First-principles data

## LiNiH₂ (P4/mmm)
r2SCAN results
computed E_gap: 0.0 eV

## LiCaTl (Pnma)
r2SCAN results
cell volume per atom: 26 Å³/atom

## BaPdP (P6₃/mmc)
r²SCAN, for the best-conducting or the mean polarisation results
lowest plasmon energy ħω_p (highest-conductivity or averaged polarization): 3.01 eV

## Sm₂VO₄(PO₄) (I4̄m2)
r2SCAN results
highest principal lattice thermal conductivity (LTC) at room temperature from an r2SCAN phonon BTE calculation: 9.65 W/mK
phonon MFP at 50% of cumulative κ_L at room temperature from the Boltzmann transport equation with r2SCAN: 44.0 nm
direction-averaged phonon thermal conductivity of the isotopically pure crystal at room temperature from the Boltzmann transport equation with r2SCAN: 8.18 W/mK
proportion of heat-carrying phonon scattering due to four-phonon interactions in an r2SCAN BTE calculation at room temperature: 5 %